Calculated properties

With harmonic transition-state theory on RPBE//rev-vdW-DF2, we obtain for HCHO* → HCO* + H* on Ru(0001) with 1.3 2,3-dimethylbutadiene molecules per nm² preadsorbed (1.59 nm² cell, dmbd: 2,3-dimethylbutadiene) (remark: an adsorbed state may be short-lived) a log10 of the site-normalized backward rate constant in s⁻¹ at unit coverages, 300 °C of 8.0. With HSE06 band edges on the r2SCAN+rVV10 line-up, we obtain for a shorted ferroelectric capacitor of (001)-oriented HfO2 (space group Pca2_1) with NiO2-terminated LaNiO3(001) electrodes (8 cation planes thick, cubic perovskite LaNiO3 strained to fit the film, abrupt single-domain model, polarization counted from cubic fluorite) (remark: this method missed its lab check; the electrode is strained by up to 6.6%; an electrode reconstructed; sensitive to spin; a band edge is near the Fermi level in r2SCAN+rVV10, so carriers may spill into the film) an electron injection barrier at the electrode from which the polarization points away of 5.27 eV, a Schottky barrier for electrons ΦBn (P toward the contact) of 5.09 eV, a p-type Schottky barrier with polarisation pointing away from the interface of 0.85 eV and a hole injection barrier at the electrode to which the polarization points of 1.03 eV. Calculations on the reaction HI* → H* + I* on Mo(110) precovered with 1.8 CH2CHCHCH2 per nm² (1.12 nm² cell) with optB88-vdW//rev-vdW-DF2 (remark: the same calculation in rev-vdW-DF2 missed its lab check on clean surfaces' barriers; the layer has a lower arrangement that the search missed; any barrier to entering the layer is left out; the saddle is mainly another motion than the bond's breaking) yield a transition-state level on the energy profile, with the gas-phase reactant as zero of -0.73 eV. With r2SCAN+rVV10, we obtain for the ligand transfer F* + BBr3 → Br* + BFBr2, which hands Br to a top La atom (originally bonded to 9 F) on LaF3(0001) (1.33 nm² cell) a r(Br-La) at the TS, bond formed of 3.11 Å, a r(B-F) at the TS, bond formed of 1.34 Å, a B-Br separation at the saddle point (bond broken in the reaction) of 2.32 Å, a F–La distance at the saddle point, shorter of two bonds broken by the reaction of 3.51 Å, a F–La distance at the saddle point, longer of two bonds broken by the reaction of 4.01 Å and a minimum possible magnitude of the TS imaginary frequency of 44 cm-1. Calculations on an interstitial tungsten atom in As1 Ga1 (charge +2, spin 1, about C3v symmetry, nucleus: As with 4 Ga at 2.38 to 2.47 Å, 5.07 Å from the atom with the most spin, mean of 3 alike) with PBEsol on HSE06 geometries (remark: the isotropic part lacks core polarization; in a test radical the isotropic part was over 25% off the all-electron value) yield a ⁷⁵As isotropic hyperfine coupling constant a_iso of 15.1 MHz and an axial hyperfine interaction parameter b for ⁷⁵As (where A∥ = a + 2b) of 4.54 MHz. With PBEsol on r2SCAN geometries, we obtain for dissolved In in TiN [Fm-3m] (rich limits set by the pure elements or spontaneous vacancies, ignoring other compounds) (remark: the same calculation in r2SCAN missed its lab check; this route is in doubt) an equilibrium activation energy for diffusion by the N vacancy mechanism, relative to its most stable site (Ti-rich limit) of 6.17 eV and an equilibrium Ea for N-vacancy-assisted diffusion from the ground-state site, N-rich of 13.79 eV. Calculations on an interstitial oxygen atom paired with a scandium-on-silicon substitution in 4H-SiC (4H polytype, charge +1, spin 1, on the quasi-cubic site of Si, about C1 symmetry, nucleus: Sc with 1 O at 2.03 Å and 5 C at 2.08 to 2.63 Å, part of the defect, 2.48 Å from the atom with the most spin) with HSE (remark: the ground state is unsure) yield a net unpaired spin inside the atomic Voronoi polyhedron of 0.151 electrons, an atomic p spin population ρp (PAW sphere) of 0.036 electrons and a d contribution to the site's PAW-sphere spin magnetisation of 0.152 electrons. With PBEsol ΔSCF on r2SCAN+rVV10 geometries, we obtain for an N atom (bonded to 3 F, and to W of the surface) of intact adsorbed NF3 on bare W(110) (coverage 0.88 per nm²) (remark: not checked against measurements; at best metastable, as a reacted form is lower) an EB(N 1s) + Φ(adsorbate-free surface) − EB(N 1s of N bonded to 3 F in gas-phase NF3) of -4.43 eV. With HSE06 on r2SCAN geometries, we obtain for a Zn atom (bonded to 4 O; 2.78 Å from the defect) at an O vacancy holding one H (charge +1; as H on metal; the missing O was bonded to 3 In and 1 Zn; nearest metals In at 2.0 Å, Zn at 2.3 Å, In at 2.4 Å, In at 2.5 Å and Zn at 2.8 Å) in a-InGaZnO (In:Ga:Zn = 2:1:3) (remark: such values missed their lab check; a learned potential made the glass) a ⁶⁷Zn quadrupolar coupling constant C_Q of 21.5 MHz. With LAK on r2SCAN geometries, we obtain for an O atom (bonded to 4 In; 3.24 Å from the defect) at interstitial H (charge -1; as H on metal; nearest metals In at 1.8 Å, In at 1.9 Å, In at 3.0 Å, In at 3.1 Å and In at 3.1 Å) in amorphous In-Ga mixed oxide with a molar In-to-Ga ratio of 3:1 (remark: such values missed their lab check; a learned potential made the glass; usually not the lowest form at this charge) a ¹⁷O quadrupole coupling C_Q (eQV_zz/h) of -1.55 MHz. Calculations on substitutional B on the Ru site in amorphous Ru50Ti50 (mean over sites) with r²SCAN (remark: not checked against measurements; a learned potential made the glass; only 1 site gave a value; sites were chosen for an easy hop of the host's atom) yield a binding energy with an adjacent ruthenium vacancy, positive when binding is favorable of -0.35 eV and a jump barrier into an adjacent ruthenium vacancy of 0.62 eV. With optB86b-vdW on r2SCAN geometries, we obtain for vacancy-mediated migration of nickel in Al2 Au1 [Fm-3m, no. 225] (on Al's site, paired with a vacancy of Al, rich limits set by the pure elements or spontaneous vacancies, ignoring other compounds) (remark: the same calculation in r2SCAN missed its lab check; an upper bound; diffusion in real samples may be far faster) a Q with thermal equilibrium vacancies (Au-rich limit) of 1.73 eV and a Q with thermal equilibrium vacancies (Al-rich limit) of 2.39 eV. With rev-vdW-DF2, we obtain for Cl_ads on the Se surface of free-standing monolayer 2H-WSSe (Janus) (remark: its spin or shape changed in this method; not checked against measurements) an E_f(q = 0), Cl2 gas reference of 0.26 eV. Calculations on planar-constrained hexagonal h-GaN with 8.33% of the cations replaced by Mg and 8.33% by Sn (stress-free, one quasi-random Ga40Mg4Sn4N48 cell) with r2SCAN+rVV10 (remark: not checked against measurements) yield an energy relative to the wurtzite-type (B4) structure of 400.8 meV per formula unit. With HSE06 on r2SCAN geometries, we obtain for an O atom (bonded to 4 Zn; 3.78 Å from the defect) (the lower in coupling of 2 such) at interstitial H (charge -1; as a hydroxyl; nearest metals Zn at 2.3 Å, Zn at 2.4 Å, Zn at 2.6 Å, Ga at 2.6 Å and Zn at 2.6 Å) in amorphous Ga-Zn mixed oxide with a molar Ga-to-Zn ratio of 1:5 (remark: such values missed their lab check; a learned potential made the glass; metals trap two of the electrons, and in HSE06 such forms are almost never as stable as charge +1; includes a lasting rearrangement of the glass) a ¹⁷O quadrupole coupling C_Q (eQV_zz/h) of -1.01 MHz. Calculations on the gas-phase dissociative ionization e⁻ + CuCl(PMe3) → CuCl + PMe3⁺ + 2 e⁻ with CCSD(T)//ωB97X-D3(BJ) (remark: not checked against measurements) yield a thermodynamic threshold energy at 0 K of 10.30 eV. With r2SCAN on r2SCAN+rVV10 geometries, we obtain for a Mo atom (in Cl3Mo; bonded to 3 Cl, and to 2 Si and 2 Ti of the surface) of reacted MoCl5 (split into Cl3Mo (on Si and Ti) and 2 × Cl (on Ti)) on clean C54 TiSi2(001) surface (coverage 0.64 per nm²) (remark: the thin slab distorts; the surface is metastable, as it has a lower form; may be in another magnetic state; other products may be lower) a Q_Bader of Mo (ground state) of 0.83 e, a final-state Bader charge of Mo, including the core-hole charge of 0.45 e, a ground-state local spin moment of Mo of 0.59 μB, a local spin moment ms(Mo) with the core hole present of 1.28 μB and a Bader electrons gained by the adsorbate upon core-hole creation (overestimates the charge transfer) of 1.26. With transition-state theory on PBEsol with r2SCAN+rVV10's prefactor, we obtain for a lone Ag adatom at a square-microfaceted A step on Ir(111) (remark: the same calculation in r2SCAN+rVV10 missed its lab check on barriers) a single-path hop rate of a step-attached adatom along the step foot at 25 °C of 290000 s⁻¹, a single-path hop rate of a step-attached adatom along the step foot at 100 °C of 7.5e+06 s⁻¹, a single-path hop rate of a step-attached adatom along the step foot at 250 °C of 3.1e+08 s⁻¹ and a single-path hop rate of a step-attached adatom along the step foot at 400 °C of 2.4e+09 s⁻¹. Calculations on a barium-on-molybdenum substitution in rhombohedral MoS2 (with the pure elements as reservoirs) with r2SCAN+rVV10 with HSE06 band edges (remark: not checked against measurements) yield a formation energy with the Fermi level at midgap of 5.62 eV and a most stable charge state with the Fermi level at midgap of -1 e. Calculations on a free-standing [0001] NW (diameter 0.63 nm) of Al3 Pd2 [P-3m1, no. 164] (10 atoms per repeat, as Al6Pd4) with r²SCAN (remark: not checked against measurements) yield an energy ΔE above the bulk crystalline phase (T = 0 K) of 1.072 eV/atom and an excess energy normalized by the nominal surface area at 0 K of 1.69 J/m2. With ωB97M-V//r2SCAN+rVV10, we obtain for the reaction Si2H6(g) → SiH3* + SiH3* (dissociative adsorption; SiH3 goes to the In atom and SiH3 to the P atom) at two bonded surface atoms (bare In and bare P) on InP (111)A (clean, 2x2 reconstruction) (1.80 nm² cell) (remark: not checked against measurements) an adsorption energy before reaction (negative if bound) of -0.49 eV and an energy change on going from the separated reactants to the product of -0.58 eV. Calculations on the step edge parallel to [011] between (100) terraces of Ni [Fm-3m, no. 225] (unreconstructed, one layer high, from the vicinal (7 -1 1) surface with terraces 8.6 Å wide) with RPBE on rescaled PBEsol geometries (remark: the same calculation in r2SCAN+rVV10 missed its lab check) yield a step formation energy E_step per unit cell along the step of 159 meV and a step energy per unit length of 63.2 meV/Å. With optB88-vdW//rev-vdW-DF2, we obtain for the reaction Ru(chd)(CO)3* → Ru(CO)3* + chd* on Al/Ru-terminated RuAl(110) (chd: 1,3-cyclohexadiene) (remark: the same calculation in rev-vdW-DF2 missed its lab check; a lower path, on which other bonds change too, may exist; the barrier may be far too high, as the path may not begin at the reactant's lowest pose; DFT didn't follow the whole path) an Ea from the adsorbed reactant of 1.78 eV and a transition-state level on the energy profile, with the gas-phase reactant as zero of -1.76 eV. Calculations on an Al atom (in CH4Al; bonded to H and C, and to 2 Cl of the surface) of reacted AlHMe2 (split into CH4AlCl (with Cl from the slab, on Cl) and CH3 (on Si)) on Si(100)-(2×1), with one Cl on each dimer atom (coverage 0.85 per nm²) with r2SCAN+rVV10 (remark: other products may be lower) yield a bond length d(Al-H) of 1.59 Å, a bond length d(Al-C) of 1.94 Å, a min. Al-Cl bond length (to surface) of 2.12 Å, a longest Al–Cl(surf) bond length of 2.50 Å and a vertical distance above the highest heavy atom of the adsorbate-free surface of 1.7 Å. With HISS, we obtain for a tellurium interstitial in Cd1 Te1 (net spin 0 μB at charge +2 and 1 μB at charge +1) (remark: the same atoms are lower as another defect; such values missed their lab check) a vertical emission energy for radiative electron capture at charge state +2 of 0.21 eV and a vertical valence-band-to-defect transition energy, initial charge +2 of 1.64 eV. Calculations on AlN (wurtzite, overall cation-site occupancy: Mg 12.5%, Zr 12.5%, adjacent basal planes filled with dopants in turn) (stress-free, Al36Mg6Zr6N48 cell, lowest unconstrained path found for polarization reversal in 48 formula units) with HSE06 on r2SCAN+rVV10 geometries (remark: not checked against measurements) yield a ΔEsw (switching barrier) of 67.2 meV per formula unit. Calculations on the reaction Hf-O + H2 → Hf-H + H-O of one molecule with one Hf-O bond in Hf2Si2O5N2 glass (at one 2.17 Å bond picked as typical, with the attacked Hf bonded to 6 O and 1 N, and the leaving O to 1 Si and 2 Hf at angles of 98° and 121° to the bond) with r2SCAN on r2SCAN+rVV10 geometries (remark: barely checked against measurements; a learned potential made the glass; other bonds change too; probably about 0.2 eV too low, to judge by coupled cluster on molecules; the search is unsure in glasses with a metal; the attacked bond doesn't fully break) yield a barrier height ΔE‡ relative to the infinitely separated molecule and glass of 1.96 eV. With r2SCAN+rVV10, we obtain for the band of the O-H stretch of weakly hydrogen-bonded OH bonded to Si (one mode per cell) at the reacting site before the step O-SiH2I* + H2O → O-SiH2(OH)* + HI (earlier: SiH2I2 binds at O-H and loses I as HI) on α-cristobalite SiO2(101) with 4.9 single silanols per nm² (1.6 nm² cell) (remark: such values missed their lab check in r2SCAN+rVV10; rough for a hydrogen-bonded group) an anharmonic wavenumber estimated from a Morse potential of 3490 cm-1. Calculations on an unsupported 6-cation-layer ZrO2 (001) slab cleaved from the monoclinic P21/c phase (2×1 cell, bare, doped with 2 Sm for Zr and 1 O vacancy per 54 Å² cell, dopants in the middle layers) with one-shot HSE06 on r2SCAN+rVV10 orbitals and geometries (remark: not checked against measurements; the doped film is only metastable; includes a rearrangement of a face) yield a Sm doping energy relative to bixbyite Sm2O3 as reactant and monoclinic ZrO2 as product of 0.435 eV per Sm. With r2SCAN with semicore states, we obtain for an O atom (bonded to 4 In at 2.01 to 2.55 Å) in a-InGaZnO (In:Ga:Zn = 4:1:1) (defect-free, quenched sample 7) (remark: such values missed their lab check; a learned potential made the glass) a ¹⁷O quadrupole coupling C_Q (eQV_zz/h) of 3.72 MHz. Calculations on an O atom (neighbours Ga at 1.82 Å (which has 4 O), Ga at 1.84 Å (4 O), In at 2.25 Å (6 O)) in a-InGaZnO (In:Ga:Zn = 2:3:1) (defect-free, quenched sample 3) with r²SCAN (remark: not checked against measurements; a learned potential made the glass) yield an initial-state O 1s binding energy relative to the average for oxygen in the defect-free film of -0.10 eV. With DD-RSH-CAM, we obtain for Pb on Ga's site in zinc-blende GaSb [F-43m] a dNN(Pb–Sb) at q = +1 of 2.83 Å, a Δr(Pb) from the lattice site, q = +1 of 0.12 Å, a dNN(Pb–Sb) at q = 0 of 2.89 Å, a Δr(Pb) from the lattice site, q = 0 of 0.49 Å, a dNN(Pb–Sb) at q = -1 of 2.95 Å and a Δr(Pb) from the lattice site, q = -1 of 0.86 Å.